Calculated properties

compound	space group	method	remark	result
Ni2YZn5	Immm, orthorhombic	r2SCAN meta-GGA	-	formation energy from the elements -0.28 eV/atom
CeRhSi3	I4mm, tetragonal	r2SCAN meta-GGA	-	small-sphere absorption in water over the 400–700 nm range 13 μm²/μm³; small-sphere absorption in water over the 700–1350 nm range 4.1 μm²/μm³
As2Fe2H2O10Pb	C2/m, monoclinic	r²SCAN+U	-	modulus of the Fe atomic spin moment with SO coupling 3.99 Bohr magnetons
Ba2Cu2PaS5	C2/m, monoclinic	HSE06 hybrid DFT	-	maximum absolute site-projected moment within Pa spheres 0.90 Bohr magnetons
CoIn2Pt9	P4/mmm, tetragonal	r2SCAN meta-GGA	metallic, and in good metals electrons carry most of the heat	bulk modulus divided by modulus of rigidity 3.23; speed of sound (longitudinal) 4.20 km/s; shear-wave speed c_s 1.97 km/s; Debye-averaged speed of sound 2.22 km/s; Debye temp. 264 K; κ_L,min 0.72 W m⁻¹ K⁻¹
Ba3MoNb2O9	P-3m1, trigonal	HSE06 hybrid DFT	-	calculated energy band gap 0.00 eV
La2Co3NiAs4	P-4m2	r2SCAN meta-GGA	-	band center ε_3d − E_F of occupied Ni states -1.84 eV; number of electrons in occupied 4s states per As atom 1.5; band center ε_4s − E_F of occupied As states -11.61 eV; number of electrons in occupied 4p states per As atom 3.7; band center ε_4p − E_F of occupied As states -4.01 eV
AgCa4InN2	Amm2, orthorhombic	r2SCAN meta-GGA	-	calcium 3d density of states at the Fermi energy per eV per calcium atom 0.11; silver 4d density of states at the Fermi energy per eV per silver atom 0.032; indium 5s density of states at the Fermi energy per eV per indium atom 0.035; indium 5p density of states at the Fermi energy per eV per indium atom 0.81; nitrogen 2p density of states at the Fermi energy per eV per nitrogen atom 0.083